Calculated properties

DD-PBE0 on HSE06 geometries run on wurtzite gallium nitride, In at the Ga position complexed with Mn at the Ga position (In_Ga–Mn_Ga), charge -1, spin 5/2, about Cs symmetry, nucleus: Ga with 4 N at 1.90 to 1.97 Å, 3.17 Å from the atom with the most spin finished: quadrupole coupling eQVzz/h of ⁶⁹Ga = -13.2 MHz, net spin on the atom (in its Voronoi cell) = 0.007 electrons